Calculated properties

We ran r2SCAN+rVV10 on InAlN2 (space group P1, #1) and found that its D_calc is 5.56 g/cm3, its energy relative to the most stable decomposition products is 42 meV atom⁻¹ and its cohesive energy is 4.87 eV per atom.
When CdIn2Te4 (space group I-42m) is calculated with r2SCAN+rVV10, the D_calc is 5.76 g/cm3, the energy relative to the most stable decomposition products is -16 meV atom⁻¹ and the cohesive energy is 2.85 eV per atom. Experiment gives CdIn2Te4 (defect chalcopyrite, I-4) a density of 5.9 g/cm³.
We ran HSE on NaCrTiO4 (space group Pmmn, #59) and found that its calculated band gap is 3.71 eV.
When Nb3N (space group Pnma) is calculated with r²SCAN, the net spin moment is 0.00 μB/atom.
We ran r2SCAN+U on BaAg23ZnNi7F48 (space group P-1, #2) and found that its shear modulus G is 15 GPa and its Young's modulus is 41 GPa.
When Lu3AgCu2S6 (space group P31m) is calculated with GGA-PBEsol, the net spin moment is 0.00 μB/atom.
When K7Ba8InNb8S32 (space group P1) is calculated with HSEsol, the atomic volume is 28.5 Å^3/atom.
We ran HSE on RbIn2Te4 (space group Cmce, #64) and found that its calculated smallest valence-to-conduction band separation at the same k-point is 1.53 eV.
When Mn2HfAl (space group Fm-3m, #225) is calculated with r²SCAN, the net spin moment is 1.35 μB/atom.
We ran r²SCAN on Li2CaO2 (space group Pnma, #62) and found that its self-trapped hole (STH) level above E_v is 1.96 eV and its self-trapping energy for holes is 0.64 eV.
When Ba4CaHg2Si2 (space group I4/mcm, #140) is calculated with r2SCAN+rVV10, the net spin moment is 0.00 μB/atom.
When HgGa2SnP4 (space group I-4, #82) is calculated with r2SCAN+rVV10, the D_calc is 5.40 g/cm3, the energy relative to the most stable decomposition products is 36 meV atom⁻¹ and the cohesive energy is 3.30 eV per atom.
When Cu2Al (space group I4/mmm, #139) is calculated with r²SCAN, the net spin moment is 0.00 μB/atom.
We ran the study of a defect (r2SCAN+rVV10, against HSE06's band edges) on a substitutional phosphorus impurity at the sulfur site (P_S) in orpiment (As2S3) and found that its formation energy of the defect with the Fermi level at mid-gap, under growth conditions that favour it is 1.64 eV.
When Ni7Ga2O10 (space group P-1, #2) is calculated with r2SCAN+U, the enthalpy of formation is -1.44 eV per atom.
When Zn7Ga2Ge3O16 (space group P2) is calculated with r²SCAN, the atomic volume is 10.4 Å^3/atom.
We ran r2SCAN+rVV10 on Pd3Pb3Bi4 (space group R-3) (no spin) and found that its enthalpy of formation is -0.15 eV per atom.
When the (10-1) surface of K2(NO2)(NO3) (space group P-1) is calculated with r²SCAN, the E_surf is 0.15 J m⁻².
We ran r²SCAN on Na2Ba5Mg3H18 (space group R-3) and found that its shear modulus G is 23 GPa and its Young's modulus is 55 GPa.
When SrCaMn2O6 (space group Pmn2_1, #31) is calculated with HSE, the atomic volume is 10.5 Å^3/atom.
When ilmenite-type MnGeO3 (space group R-3, #148) is calculated with r2SCAN+U, the OER overpotential is 0.57 V, the reaction Gibbs energy ΔG of the OH-to-O step is 1.80 eV and the OH adsorption free energy is 0.85 eV.
When Ag2PbZnS4 (110) (space group I-4, #82) is calculated with r2SCAN+rVV10, the E_surf is 0.53 J m⁻².
We ran HSE on Cu2ZnSiTe4 (space group Pmn2_1, #31) and found that its net spin moment is 0.00 μB/atom.
When Ca3InP3 (space group Pnma) is calculated with r²SCAN, the net spin moment is 0.00 μB/atom.
When Mn7C3 (101) (space group Pnma, #62) is calculated with RPBE (remark: relaxed again to a volume 10% smaller than its try's), the DFT (RPBE) adsorption energy for N* is -1.16 eV.
When the (001) surface of Cd6(SH)S5Cl (space group P21/m) is calculated with HSE06, as a correction to r2SCAN+rVV10, the ionisation potential at the HSE06 level is 6.54 eV and the HSE06 electron affinity of the most stable surface is 4.06 eV.
We ran r2SCAN+rVV10 on NaLi11Cu6Sn6 (0001) (space group P3m1, #156) and found that its E_surf is 0.39 J m⁻².
When BeAl2Si2C4 (space group P63/mmc) is calculated with HSE, the calculated band gap is 1.06 eV.
We ran r²SCAN on HfCu6Al6 (space group Immm, #71) and found that its atomic volume is 13.7 Å^3/atom.
When NiPdTe2Se2 (space group Pm) is calculated with r2SCAN+rVV10, the net spin moment is 0.00 μB/atom.
When Ba2YInO5 (010) (space group Ima2, #46) is calculated with r²SCAN, the E_surf is 0.99 J m⁻².
When TiCoSb (space group Pnma) is calculated with r²SCAN, the bulk modulus K is 124 GPa.